First-principles data

With r²SCAN, we obtain for an O atom (bonded to 1 In and 2 Ga; 2.49 Å from the defect) at interstitial H (charge -1; as H on metal; nearest metals Ga at 1.9 Å, In at 1.9 Å, Ga at 3.2 Å, Ga at 3.2 Å and Ga at 3.4 Å) in InGaZnO4 in the amorphous state (remark: not checked against measurements; a learned potential made the glass; usually not the lowest form at this charge; includes a lasting rearrangement of the glass; without the cell's charged background, about 0.2 eV higher per unit of positive charge; with the core hole its sign may differ) an initial-state O 1s binding energy relative to the average for oxygen in the defect-free film of -0.25 eV and an O 1s binding energy shift in the initial-state approximation, relative to the same atom without the defect of -0.61 eV.